Computed values

r²SCAN+rVV10 predicts that the etch step (*Ge)(*GeH)2GeH + HCl(g) → (*GeH)2GeHCl + *GeH (HCl breaking the Ge-Ge back bond) on Ge(110) surface with each topmost Ge atom bonded to one H atom (computational cell spanning 1.36 nm² in the surface plane) (remark: this method missed its lab check on barriers) has an activation energy E_a with respect to the adsorbed reactant state of 1.99 eV, a transition state energy E_TS referenced to the free reactants of 1.85 eV, a reverse activation energy of 1.91 eV and an overall energy barrier (largest rise from any state to a later one) of 1.99 eV. r²SCAN+rVV10 predicts that the etch step *RuO3 + *F → RuO3F(g) (the Ru is an adatom, and takes F from the terrace) on Ru(10-10) with 1.1 F/nm² on the terrace (simulation cell with a 0.92 nm² cross-section parallel to the surface) (remark: not checked against measurements; r2SCAN+rVV10's magnetism here may be an artefact) has an activation barrier relative to the initial state of 0.32 eV. ωB97M-V//r²SCAN+rVV10 gives the ligand transfer F* + Sn(acac)2 → acac* + SnF(acac), which hands acac to a top Ca atom (originally bonded to 7 F) on (111)-oriented CaF2 surface (simulation cell with a 1.52 nm² cross-section parallel to the surface) (remark: r2SCAN+rVV10 missed its lab check on barriers; a higher saddle may lie on the way; a lower path may exist) an energy barrier from the adsorbed state of 0.79 eV, an apparent activation barrier relative to the separated reactants of -0.30 eV, a reverse activation energy from the adsorbed products of 0.82 eV and a highest overall barrier between any state and a later state, with the desorption step counted of 1.41 eV. RPBE//r²SCAN+rVV10 predicts that the ligand transfer F* + AlCl(CH3)2 → Cl* + AlF(CH3)2, which hands Cl to a top Ga atom (originally bonded to 5 F; already with 1 Cl in place of as many F) on five-coordinate site of GaF3(01-12) (simulation cell with a 2.01 nm² cross-section parallel to the surface) (remark: r2SCAN+rVV10 missed its lab check on barriers; a higher saddle may lie on the way; no saddle was found; other bonds change too; the ligand ends on another atom) has an activation barrier relative to the initial state of 0.60 eV. rev-vdW-DF2//r²SCAN+rVV10 predicts that the reaction N-H* + Ti(NMe2)4 → N-Ti(NMe2)3* + HNMe2 (first ligand exchange) on AlN(10-10), with one NH2 on each top Al and one H on each top N (0.93 nm² cell) (remark: r2SCAN+rVV10 missed its lab check on barriers; other bonds change too) has a reaction barrier with respect to the adsorbed initial state of 0.60 eV, a transition state energy E_TS referenced to the non-interacting reactants of -0.16 eV and a reverse activation barrier from an intermediate of 0.28 eV. RPBE//r²SCAN+rVV10 gives the reaction N-SiH(NH2)2* + NH3 → N-Si(NH2)3* + H2 (co-reactant's ligand exchange; following N-H* + SiH2Cl2 → N-SiH2Cl* + HCl and then N-SiH2Cl* + NH3 → N-SiH2(NH2)* + HCl and then N-SiH2(NH2)* + NH3 → N-SiH(NH2)2* + H2; the grafted Si is bonded to one NH of the surface) on β-phase Si3N4(0001) at coverages of 6.0 NH2 nm⁻² and 6.0 NH nm⁻² (calculated in a cell of 1.50 square nanometers) (remark: r2SCAN+rVV10 missed its lab check on barriers; a higher saddle may lie on the way) a reaction barrier with respect to the adsorbed initial state of 1.80 eV, a transition state energy E_TS referenced to the non-interacting reactants of 1.81 eV and a reverse activation energy relative to the adsorbed products of 2.03 eV. RPBE//r²SCAN+rVV10 predicts that the ligand transfer F* + AlCl(CH3)2 → Cl* + AlF(CH3)2, which hands Cl to a top Al atom (originally bonded to 5 F; already with 1 Cl in place of as many F) on α-AlF3(01-12), 5c site (simulation cell with a 1.92 nm² cross-section parallel to the surface) (remark: r2SCAN+rVV10 missed its lab check on barriers; a lower path may exist; other bonds change too; the products lie above the transition state; the saddle covers only part of the step; the saddle may be that of another motion) has an activation barrier relative to the initial state of 0.48 eV and an apparent activation barrier relative to the separated reactants of 0.23 eV. r²SCAN+rVV10 gives the reaction Si-O + NH3 → Si-NH2 + H-O of one molecule with one Si-O bond in a-SiOₓ (x = 1.5, Si44O66 model) (single typical site: bond length 1.61 Å, Si under attack with 4 O neighbors, departing O with 2 Si neighbors and a bond angle of 165°) (remark: barely checked against measurements; the glass is a bond-switching model; other bonds change too; probably about 0.2 eV too low, to judge by coupled cluster on molecules; includes the molecule's move from another atom, where it may react more easily) an activation energy relative to the molecule's lowest-energy state next to the bond of 2.59 eV. RPBE//r²SCAN+rVV10 gives the reaction NH2(g) + H* → NH3(g) (abstraction by a radical) at a surface Si atom on 3C-SiC(001) 2×1 covered by H (cell cross-section 1.52 nm² parallel to the surface) (remark: r2SCAN+rVV10 missed its lab check on barriers; a higher saddle may lie on the way; an electron probably moves on adsorption; other bonds change too; the surface has already gained unpaired spins) an energy barrier measured from the adsorbed state of 1.28 eV. HSE06-D3(BJ)//r²SCAN+rVV10 predicts that the etch step *TiF2 + *O + HF(g) + H2O(g) → *TiF2-F + *O-H + H2O(g), where F is shared with Ti (HF splitting its H-F bond over TiF2 and O, with H2O as the proton's relay) on fluorinated anatase TiO2(101), with 5.2 terminal F and 5.2 bridging F per nm² (simulation cell with a 1.16 nm² cross-section parallel to the surface) (remark: not checked against measurements; a higher saddle may lie on the way; the saddle covers only a later part of the step) has an energy barrier from the adsorbed state of 0.76 eV, an apparent activation barrier relative to the separated reactants of 0.09 eV and a highest overall barrier between any state and a later state, with the desorption step counted of 1.42 eV. RPBE//r²SCAN+rVV10 predicts that the reaction N-GaMe2* + N2H4 → N-GaMe(NHNH2)* + CH4 (co-reactant's ligand exchange; following N-H* + GaMe3 → N-GaMe2* + CH4; the grafted Ga is bonded to one N and one NH2 of the surface) on GaN(10-10) surface with one NH2 bonded to each topmost Ga atom and one H to each topmost N atom (calculated in a cell of 0.99 square nanometers) (remark: r2SCAN+rVV10 missed its lab check on barriers) has a reaction barrier with respect to the adsorbed initial state of 1.72 eV, a transition state energy E_TS referenced to the non-interacting reactants of 1.83 eV, a reverse activation energy relative to the adsorbed products of 2.22 eV and an overall barrier height including desorption, max(E_j − E_i) over all states i and later states j of 1.83 eV. rev-vdW-DF2//r²SCAN+rVV10 predicts that the reaction O-H* + O-TiBr3* → (O)2TiBr2* + HBr (later ligand exchange; following O-H* + TiBr4 → O-TiBr3* + HBr; the grafted Ti is bonded to one O and one OH of the surface) on amorphous SiO2 with 4.1 OH per nm² (1.45 nm² cell) (remark: r2SCAN+rVV10 missed its lab check on barriers; one patch of a glass that a learned potential made) has an activation energy of 0.58 eV and a reverse activation energy from the adsorbed products of 0.46 eV. r²SCAN+rVV10 gives the reaction Se-Se + H2S → Se-SH + H-Se of one molecule with one Se-Se bond in a-GeSe2 (for the bond with the lowest-energy transition state found) (remark: barely checked against measurements; a learned potential made the glass; probably about 0.2 eV too low, to judge by coupled cluster on molecules; a higher saddle may lie on the way) an activation energy relative to the molecule's lowest-energy state next to the bond of 1.20 eV. r²SCAN+rVV10 predicts that the reaction N-H* + Sn(NMe2)4 → N-Sn(NMe2)3* + HNMe2 (first ligand exchange) on Si(100)-(2×1), with one NH2 and one H on each dimer, and every NH2 on the same side of the row (1.18 nm² cell) (remark: this method missed its lab check on barriers) has a reaction barrier with respect to the adsorbed initial state of 0.48 eV, a transition state energy E_TS referenced to the non-interacting reactants of -0.40 eV, a reverse activation energy relative to the adsorbed products of 0.48 eV and an overall barrier height including desorption, max(E_j − E_i) over all states i and later states j of 0.48 eV. r²SCAN+rVV10 gives the reaction Ti-O + H2 → Ti-H + H-O of one molecule with one Ti-O bond in amorphous SrTiO3 (at one 1.98 Å bond picked for a low transition state, with the attacked Ti bonded to 5 O, and the leaving O to 3 Ti and 1 Sr at angles of 96°, 107° and 156° to the bond) (remark: barely checked against measurements; a learned potential made the glass; other bonds change too; probably about 0.2 eV too low, to judge by coupled cluster on molecules; the search is unsure in glasses with a metal; reducing the cations instead may be far more favourable; includes the molecule's move from another atom, where it may react more easily; the attacked bond doesn't fully break) an activation energy relative to the molecule's lowest-energy state next to the bond of 0.43 eV. rev-vdW-DF2//r²SCAN+rVV10 gives the reaction Si2H6(g) + H* → Si2H5* + H2(g) (exchange with a surface group; the molecule's Si atom gives one of its own H atoms to the leaving group, and takes the surface's) at a surface Sn atom next to Ge on H-covered Ge(001)-2×1 (2.56 nm² cell) (remark: not checked against measurements) an energy barrier measured from the adsorbed state of 2.07 eV, a relative energy of the transition state (zero = separated reactants) of 1.74 eV, a reverse activation energy from the adsorbed products of 2.36 eV and an energetic span δE, max(E_j − E_i) with state j after state i, desorption included of 2.07 eV.